First-principles data

With HSE06, we obtain for Mg in an interstitial position (Mg_i) in C in Fd-3m, #227 (in the most stable geometry along its diffusion pathway) (remark: the same calculation in r2SCAN missed its lab check) a relaxation volume (charge +2, Fermi level at the valence band top) of 14.0 Å³ and a relaxation volume (charge +2, Fermi level at the conduction band bottom) of 15.7 Å³.